First-principles data

TaN (space group P-62m), In migration by the interstitial mechanism; RPBE on r2SCAN geometries (remark: not checked against measurements; may not be converged with the cell's size); transition-state solution energy of In, highest saddle, vs. elemental bulk In: 14.09 eV